formula; symmetry; functional; remark; ω_max(Γ) [cm^-1]
InBSb2; R3m; PET-MAD-S 1.6 (machine-learned potential); without LO-TO splitting; 543